low-density a-InGaZnO4 model with ρ = 5.53 g·cm⁻³, O atom (bonded to 1 Ga and 2 Zn; 2.29 Å from the defect) at interstitial H (charge +1; as a hydroxyl; nearest metals Zn at 2.3 Å, Ga at 2.4 Å, Zn at 2.8 Å, Zn at 2.9 Å and Zn at 3.1 Å) by LAK on r2SCAN geometries (remark: such values missed their lab check; a learned potential made the glass) -> ¹⁷O quadrupole coupling constant (C_Q) -3.65 MHz